reaction Mo((CH3)3CN)2(N(CH3)2)2* → Mo((CH3)3CN)2(N(CH3)2)* + N(CH3)2* on Si-terminated tetragonal MoSi2(112) precovered with 3.6 I per nm², cell cross-section 1.65 nm^2 by harmonic transition-state theory on rev-vdW-DF2 (remark: this method missed its lab check on clean surfaces' barriers; no saddle was found on the path; may be too fast, as any rise to the separated fragments isn't counted) => log10(k<sub>f</sub>/s⁻¹) at 200 °C 3.6, log10(k<sub>f</sub>/s⁻¹) at 300 °C 5.5, log10(k<sub>f</sub>/s⁻¹) at 400 °C 6.7
SiCl<sub>2</sub>F<sub>2</sub>* → SiCl<sub>2</sub>F* + F* on a RuSi(110) slab (CsCl type, Ru/Si-terminated) with a preadsorbed F coverage of 12.3 nm⁻², cell cross-section 0.97 nm^2 by harmonic transition-state theory on r²SCAN+rVV10//rev-vdW-DF2 (remark: the same calculation in rev-vdW-DF2 missed its lab check on clean surfaces' barriers; the surface itself rearranges; the layer rearranges into a lower form than its reference; the layer has a lower arrangement that the search missed; counts from the reactant's rearranged layer; may include a further rebuilding of the surface; only an estimate, as no saddle converged) => log10(k<sub>f</sub>/s⁻¹) at 200 °C -12.3, log10(k<sub>f</sub>/s⁻¹) at 300 °C -8.3, log10(k<sub>f</sub>/s⁻¹) at 400 °C -5.4
reaction Al(N(CH3)2)2(Me-amd)* → Al(N(CH3)2)2* + Me-amd* on Al/Cu-terminated η2-CuAl(001) (axes b < c < a), Me-amd: N,N'-dimethylacetamidinate by harmonic transition-state theory on optB88-vdW//rev-vdW-DF2 (remark: the same calculation in rev-vdW-DF2 missed its lab check on barriers; the barrier may be too low, as DFT didn't follow the whole path) => log10(k<sub>f</sub>/s⁻¹) at 200 °C 5.6, log10(k<sub>f</sub>/s⁻¹) at 300 °C 7.1, log10(k<sub>f</sub>/s⁻¹) at 400 °C 8.2, base-10 logarithm of the per-site reverse rate constant in s⁻¹ at 300 °C and unit coverages 1.0, log10 of the reaction probability per incident gas molecule at 300 °C 0.0
the reaction Al(C2H5)Cl* → AlCl* + C2H5* on Al-terminated Ni2Al3(10-11) by harmonic transition-state theory on r²SCAN+rVV10//rev-vdW-DF2 (remark: the same calculation in rev-vdW-DF2 missed its lab check on barriers; the barrier may be too low, as DFT didn't follow the whole path) => log10(k<sub>f</sub>/s⁻¹) at 200 °C 8.7, log10(k<sub>f</sub>/s⁻¹) at 300 °C 9.4, log10(k<sub>f</sub>/s⁻¹) at 400 °C 9.8, base-10 logarithm of the per-site reverse rate constant in s⁻¹ at 300 °C and unit coverages 5.6
dissociation of adsorbed Si<sub>2</sub>H<sub>6</sub> into adsorbed SiH<sub>3</sub>SiH<sub>2</sub> and H on F-precovered Ru(0001) (11.8 F atoms per nm²), cell cross-section 1.02 nm^2 by harmonic transition-state theory on RPBE//rev-vdW-DF2 (remark: it may split as it lands; the barrier may be too high, as the path starts above the reactants' lowest state; an earlier saddle may be higher) => log10(k<sub>f</sub>/s⁻¹) at 200 °C 5.3, log10(k<sub>f</sub>/s⁻¹) at 300 °C 6.8, log10(k<sub>f</sub>/s⁻¹) at 400 °C 7.9
reaction HfF* → Hf* + F* on Si-terminated HfSi(210) (axes b < c < a) by harmonic transition-state theory on r²SCAN+rVV10//rev-vdW-DF2 (remark: the same calculation in rev-vdW-DF2 missed its lab check on barriers) => log10(k<sub>f</sub>/s⁻¹) at 200 °C -4.7, log10(k<sub>f</sub>/s⁻¹) at 300 °C -1.7, log10(k<sub>f</sub>/s⁻¹) at 400 °C 0.3, base-10 logarithm of the per-site reverse rate constant in s⁻¹ at 300 °C and unit coverages 8.3
CHCHCC* → C<sub>2</sub>H<sub>2</sub>* + C2* on Co/Si-terminated CoSi<sub>2</sub>(110) by harmonic transition-state theory on r²SCAN+rVV10//rev-vdW-DF2 (remark: the same calculation in rev-vdW-DF2 missed its lab check on barriers) => log10(k<sub>f</sub>/s⁻¹) at 200 °C 2.4, log10(k<sub>f</sub>/s⁻¹) at 300 °C 4.3, log10(k<sub>f</sub>/s⁻¹) at 400 °C 5.7, base-10 logarithm of the per-site reverse rate constant in s⁻¹ at 300 °C and unit coverages 3.2
the reaction NH2NH* → NH2* + NH* on Pt(111) by harmonic transition-state theory on r²SCAN+rVV10//rev-vdW-DF2 (remark: the same calculation in rev-vdW-DF2 missed its lab check on barriers) => log10(k<sub>f</sub>/s⁻¹) at 200 °C 4.0, log10(k<sub>f</sub>/s⁻¹) at 300 °C 5.8, log10(k<sub>f</sub>/s⁻¹) at 400 °C 7.1, base-10 logarithm of the per-site reverse rate constant in s⁻¹ at 300 °C and unit coverages -2.7
Ni(tmeda)Cl<sub>2</sub>(ads) + Al(C<sub>2</sub>H<sub>5</sub>)<sub>3</sub>(ads) → Ni(tmeda)Cl(ads) + Al(C<sub>2</sub>H<sub>5</sub>)<sub>3</sub>Cl(ads) on NiAl(100) with Al termination, tmeda: tetramethylethylenediamine by harmonic transition-state theory on RPBE//rev-vdW-DF2 (remark: the barrier may be far too high, as the path may not begin at the reactant's lowest pose) => log10(k<sub>f</sub>/s⁻¹) at 200 °C, per site at unit coverages 5.7, log10(k<sub>f</sub>/s⁻¹) at 300 °C, per site at unit coverages 7.0, log10(k<sub>f</sub>/s⁻¹) at 400 °C, per site at unit coverages 7.9, base-10 logarithm of the per-site reverse rate constant in s⁻¹ at 300 °C and unit coverages 2.9
splitting of Mo(CH<sub>2</sub>CHCHCH<sub>2</sub>)<sub>3</sub>* into Mo(CH<sub>2</sub>CHCHCH<sub>2</sub>)<sub>2</sub>* and CH<sub>2</sub>CHCHCH<sub>2</sub>* on the (110) face of molybdenum with preadsorbed hydrogen at 11.4 × 10¹⁴ cm⁻², cell cross-section 1.75 nm^2 by harmonic transition-state theory on optB88-vdW//rev-vdW-DF2 (remark: the same calculation in rev-vdW-DF2 missed its lab check on clean surfaces' barriers; the barrier may be far too high, as the path may not begin at the reactant's lowest pose; may be too fast, as any rise to the separated fragments isn't counted) => log10(k<sub>f</sub>/s⁻¹) at 200 °C -1.2, log10(k<sub>f</sub>/s⁻¹) at 300 °C 1.5, log10(k<sub>f</sub>/s⁻¹) at 400 °C 3.3, log₁₀ of the reaction probability per gas-surface collision at 300 °C, without blocking by the layer 0.0
reaction Ir(C2H4)2(acac)* → Ir(CH3C(O)CC(CH3)O)(C2H4)2* + H* on Ir(211) precovered with 4.4 Al per nm², 1.82 nm² cell, acac: acetylacetonate by harmonic transition-state theory on r²SCAN+rVV10//rev-vdW-DF2 (remark: the same calculation in rev-vdW-DF2 missed its lab check on clean surfaces' barriers; an adsorbed state may be short-lived; the barrier may be far too high, as the path may not begin at the reactant's lowest pose; may be too fast, as any rise to the separated fragments isn't counted) => log10(k<sub>f</sub>/s⁻¹) at 200 °C 8.2, log10(k<sub>f</sub>/s⁻¹) at 300 °C 9.2, log10(k<sub>f</sub>/s⁻¹) at 400 °C 10.0
reaction HfNF* + H* → HfN* + HF* on Hf/N-terminated HfN(100) by harmonic transition-state theory on rev-vdW-DF2 (remark: this method missed its lab check on barriers; freeing the products takes more than this barrier; a lower minimum lies just before the saddle; only an estimate, as no saddle converged; a reactant or product has no intact minimum) => log10(k<sub>f</sub>/s⁻¹) at 200 °C, per site at unit coverages -15.1, log10(k<sub>f</sub>/s⁻¹) at 300 °C, per site at unit coverages -10.1, log10(k<sub>f</sub>/s⁻¹) at 400 °C, per site at unit coverages -6.6